Calculated properties

DFT (PBEsol) gives a neutral native B interstitial (B_i) in tetragonal BaRh2B2 [I4/mmm] (25-atom simulation cell, with respect to the elemental phases) a formation energy E_f of 0.99 eV.
DFT (r2SCAN) gives In replacing Pd (InPd) in hexagonal Co3Pd2 [P63/mmc] (dopant: In, 6.25%) a length of lattice vector a of 2.643 Å, a unit cell dimension c of 21.17 Å, a mean dopant-site bond length (CN = 12) of 2.691 Å and a relative change in volume per atom of 1.041 %.